First-principles data

| Compound | Space group | Theory | Electron band mass [m₀] |
|---|---|---|---|
| GaAl$_3$Hg$_2$Te$_8$ | No. 5 | r2SCAN | 0.17 |
| InBiPb$_2$S$_5$ | No. 36 | GAM | 0.32 |